Q: What does DFT-r2SCAN give for manganese substituting for aluminum at the coincidence interface of Al3Sc(111) with N-terminated wurtzite-type AlN(000-1) (one solute atom per 1.16 nm², matched at 4:13 surface cells, rotated by 13.9°, AlN strained by 3.2% and 3.2%) (remark: not checked against measurements; an idealized interface, with no sites tried inside the AlN; the conductor would break within itself first; the fracture surfaces are metastable)?
A: The free-surface segregation energy from a substitutional site in bulk Al3Sc (negative if bound) (solute on the Al3Sc fracture surface) is -0.16 eV.

Q: What does DFT-r2SCAN give for W substitution for Al at the coincidence-lattice interface between Al3Sc(111) and O-terminated α-quartz SiO2(0001) (one solute atom per 0.87 nm², matched at 3:4 surface cells, rotated by 30°, SiO2 strained by 1.7% and 1.7%) (remark: not checked against measurements; an idealized interface, with no sites tried inside the SiO2; the partner has distorted; a lower structure may exist; the conductor would break within itself first; the fracture surfaces are metastable; the bare oxygen-rich face may have a lower form)?
A: The free-surface segregation energy from a substitutional site in bulk Al3Sc (negative if bound) (solute on the Al3Sc fracture surface) is -0.20 eV.